compound & case & theory & remark & result \\
\hline
loss of one H atom from adsorbed CH$_2$CNH to the Ni/Si-terminated NiSi(111) surface, leaving CH$_2$CN* and H* & - & rev-vdW-DF2 & this method missed its lab check; the surface itself rearranges & activation barrier from the adsorbed reactant 1.39 eV; energy of the transition state relative to the gas-phase reactant -1.27 eV \\
am-InGaZnO$_4$ & Ga atom (bonded to 5 O; 3.64 Å from the defect) at an O vacancy holding one H (charge +1; as H on metal; the missing O was bonded to 1 In, 1 Ga and 1 Zn; nearest metals Ga at 1.8 Å, Zn at 2.1 Å, In at 2.4 Å, Zn at 3.0 Å and Ga at 3.5 Å) & r²SCAN & not checked against measurements; a learned potential made the glass; includes a lasting rearrangement of the glass; without the cell's charged background, about 0.2 eV higher per unit of positive charge; with the core hole its sign may differ & initial-state Ga 1s binding-energy shift (relative to its element's mean in the defect-free film) 0.40 eV; initial-state Ga 1s binding-energy shift (relative to the same atom without the defect) -0.07 eV \\